DFT results

RPBE//rev-vdW-DF2 run on reaction RuO(PhEt)* → RuO* + PhEt* on Ru(10-11), PhEt: ethylbenzene finished: activation barrier from the adsorbed reactant = 0.10 eV
RPBE//rev-vdW-DF2 run on TiSi2(131) surface step CH3CHCH3(ad) → CH3CCH3(ad) + H(ad) (Strukturbericht C54, Si/Ti-terminated, cell edges a < b < c) finished: activation barrier from the adsorbed reactant = 0.95 eV
rev-vdW-DF2 run on the reaction WOF4* → WF4* + O* on W(110) (remark: this method missed its lab check) finished: activation barrier from the adsorbed reactant = 0.14 eV, energy of the transition state relative to the gas-phase reactant = -2.73 eV
rev-vdW-DF2 run on SiH2N(CH3)2* → N(CH3)2* + SiH2* on Si-terminated tetragonal WSi2(112) (remark: this method missed its lab check) finished: activation barrier from the adsorbed reactant = 0.43 eV
r2SCAN+rVV10//rev-vdW-DF2 run on the reaction Co(Me-amd)2* → Co(Me-amd)* + Me-amd* on Co/Si-terminated CoSi(100), Me-amd: N,N'-dimethylacetamidinate (remark: the same calculation in rev-vdW-DF2 missed its lab check; the energy of spin polarization is rev-vdW-DF2's; may be bound too weakly, as this method favours another spin; the barrier may be far too high, as the path may not begin at the reactant's lowest pose; DFT didn't follow the whole path; the slab's lower magnetic state isn't used) finished: activation barrier from the adsorbed reactant = 1.63 eV, energy of the transition state relative to the gas-phase reactant = -3.35 eV
RPBE//rev-vdW-DF2 run on elementary step MoO2Br* + * → MoO2* + Br* on Mo(321) finished: activation barrier from the adsorbed reactant = 0.10 eV
optB88-vdW//rev-vdW-DF2 run on CH3CO* dissociation to CH2CO* + H* on CO/Ir(111) with 7.8 CO species/nm², supercell area of 1.03 nm² (remark: the same calculation in rev-vdW-DF2 missed its lab check on clean surfaces' barriers; the layer rearranges into a higher form than its reference, and a lower one may exist) finished: activation barrier from the adsorbed reactant = 1.43 eV, reverse activation barrier from the separately adsorbed products = 0.74 eV, energy of the transition state less that on the clean surface, both relative to the gas = 0.76 eV
RPBE//rev-vdW-DF2 run on the reaction CCN* → CN* + C* on Si-terminated CoSi2(111) finished: activation barrier from the adsorbed reactant = 1.40 eV
RPBE//rev-vdW-DF2 run on dissociation step *CNH → *NH + *C on the (110) facet of IrAl terminated by both Al and Ir finished: activation barrier from the adsorbed reactant = 2.33 eV
RPBE//rev-vdW-DF2 run on the reaction CH3CH* → CH3C* + H* on Ni-terminated δ-Ni2Si(100) (axes b < a < c) finished: activation barrier from the adsorbed reactant = 0.78 eV
rev-vdW-DF2 run on reaction SiH2SiH2* → 2 SiH2* on Si-terminated hexagonal MoSi2(10-11) (remark: this method missed its lab check; the saddle has no imaginary mode on a rigid slab) finished: activation barrier from the adsorbed reactant = 0.50 eV
optB88-vdW//rev-vdW-DF2 run on the reaction AlCl4* → AlCl3* + Cl* on Al/Rh-terminated RhAl(110) (remark: the same calculation in rev-vdW-DF2 missed its lab check) finished: activation barrier from the adsorbed reactant = 0.56 eV
optB88-vdW//rev-vdW-DF2 run on H-elimination step cyclo[CH2CH2CHCHCH2CHCHCH]* → cyclo[CH2CHCHCHCH2CHCHCH]* + H* on an Rh(111) slab (remark: the same calculation in rev-vdW-DF2 missed its lab check) finished: activation barrier from the adsorbed reactant = 0.50 eV
RPBE//rev-vdW-DF2 run on cleavage of chlorine from surface-bound Ta(CH3)Cl2, with Ta(CH3)Cl and Cl both staying adsorbed, on Al3Ta(110) terminated by aluminum finished: activation barrier from the adsorbed reactant = 0.40 eV
optB88-vdW//rev-vdW-DF2 run on reaction AlH3(N(CH3)3)* → AlH3* + N(CH3)3* on Al/Ni-terminated NiAl(110) precovered with 2.4 acac per nm², 1.64 nm² cell, acac: acetylacetonate (remark: the same calculation in rev-vdW-DF2 missed its lab check on clean surfaces' barriers) finished: activation barrier from the adsorbed reactant = 0.50 eV, energy of the transition state relative to the gas-phase reactant = -1.28 eV
optB88-vdW//rev-vdW-DF2 run on the reaction AlH2(N(CH3)3)* → AlH2* + N(CH3)3* on Al-terminated γ-TiAl(110) (remark: the same calculation in rev-vdW-DF2 missed its lab check) finished: activation barrier from the adsorbed reactant = 0.54 eV
r2SCAN+rVV10//rev-vdW-DF2 run on CN(ads) → C(ads) + N(ads) over Si-terminated NiSi2 (111) (remark: the same calculation in rev-vdW-DF2 missed its lab check; the surface itself rearranges; a much lower path may exist) finished: activation barrier from the adsorbed reactant = 3.20 eV
RPBE//rev-vdW-DF2 run on reaction Al(CH3)2(Cp)* → Al(CH3)(Cp)* + CH3* on Al/Sc-terminated Al3Sc(111) finished: activation barrier from the adsorbed reactant = 0.49 eV, energy of the transition state relative to the gas-phase reactant = 0.51 eV
optB88-vdW//rev-vdW-DF2 run on cleavage of hydrogen from surface-bound COH, with CO and H both staying adsorbed, on RuAl(100) terminated by aluminum (remark: the same calculation in rev-vdW-DF2 missed its lab check) finished: activation barrier from the adsorbed reactant = 0.92 eV
r2SCAN+rVV10//rev-vdW-DF2 run on reaction AlCpI* → Al(Cp)* + I* on Al-terminated θ-CuAl2(001) (remark: the same calculation in rev-vdW-DF2 missed its lab check; the saddle has no imaginary mode on a rigid slab) finished: activation barrier from the adsorbed reactant = 0.19 eV
rev-vdW-DF2 run on reaction SiH2OC(CH3)(CHC(CH3)(O))* → SiHOC(CH3)(CHC(CH3)(O))* + H* on Ni/Si-terminated NiSi(010) (axes b < a < c) (remark: this method missed its lab check) finished: activation barrier from the adsorbed reactant = 0.11 eV
RPBE//rev-vdW-DF2 run on the reaction TiNI2* → TiI2* + N* on N/Ti-terminated TiN(100) (remark: a much lower path may exist) finished: activation barrier from the adsorbed reactant = 3.51 eV
r2SCAN+rVV10//rev-vdW-DF2 run on dissociation of adsorbed SiI3OCH3 into adsorbed CH3O and SiI3 on the Si-terminated NbSi2(10-12) surface (remark: the same calculation in rev-vdW-DF2 missed its lab check; the path may rise further; a lower path, on which other bonds change too, may exist; only an estimate, as no saddle converged; further bonds break past the saddle) finished: activation barrier from the adsorbed reactant = 0.44 eV, energy of the transition state relative to the gas-phase reactant = -0.38 eV
rev-vdW-DF2 run on surface step Al(Me-amd)Cl2* → AlCl2* + Me-amd* on the Al/Co-terminated CoAl(110) surface, Me-amd: N,N'-dimethylacetamidinate (remark: this method missed its lab check) finished: activation barrier from the adsorbed reactant = 0.17 eV, energy of the transition state relative to the gas-phase reactant = -1.85 eV